Computed values

| Formula | Case | Functional | Remark | Result |
|---|---|---|---|---|
| Al(CH₃)₃* on Mo(110) at an acac precoverage of 2.3 nm⁻² | 1.75 nm² cell, acac: acetylacetonate | r²SCAN+rVV10//rev-vdW-DF2 | the same calculation in rev-vdW-DF2 missed its lab check on clean surfaces; an adsorbed state may be short-lived; the layer has a lower arrangement that the search missed; the clean surface's cell may differ in width | shift in adsorption energy vs. the clean surface (positive if weaker) 0.63 eV |
| yttrium and hydrogen co-doped monoclinic HfO₂ (P21/c) with cation-site and anion-site dopant fractions of 6.25% and 3.12% respectively | stress-free, one quasi-random Hf30Y2O62H2 cell | HSE06 on r²SCAN+rVV10 geometries | not checked against measurements | computed energy gap (counting any defect levels) 5.82 eV |
| α-cristobalite SiO2(101) with 4.9 single silanols per nm² | etch step (*O)3SiCl + HCl(g) + H2O(g) → (*O)2SiCl2 + *OH + H2O(g) (HCl breaking the Si-O back bond, with H2O as the proton's relay), 1.63 nm² cell | transition-state theory on r²SCAN+rVV10 | this method missed its lab check on barriers; a higher saddle may lie on the way; a lower path may exist; a proton is already shared or passed in the adsorbed state | log10 of the rate constant in s⁻¹ for passage from the adsorbed state through the TS at 25 °C -23.0; log10 of the rate constant in s⁻¹ for passage from the adsorbed state through the TS at 250 °C -7.3; log10 of the rate constant in s⁻¹ for passage from the adsorbed state through the TS at 600 °C 1.1 |
| As vacancy near the interface of pseudomorphic In₀.₅Ga₀.₅P on GaAs(001) | 4.9 Å into the GaAs from interface 1, at a site bonded to 4 Ga | HSE06 | one site in one model; one charge is only metastable; this method missed its lab check | (+3/+1) charge transition level above the VBM of GaAs -0.09 eV; thermodynamic transition level (+3/+1), energy below the conduction band edge of GaAs 1.34 eV; (+3/+1) charge transition level above the VBM of In₀.₅Ga₀.₅P 0.27 eV; thermodynamic transition level (+3/+1), energy below the conduction band edge of In₀.₅Ga₀.₅P 1.49 eV; (+2/+1) charge transition level above the VBM of GaAs -0.25 eV; thermodynamic transition level (+2/+1), energy below the conduction band edge of GaAs 1.50 eV |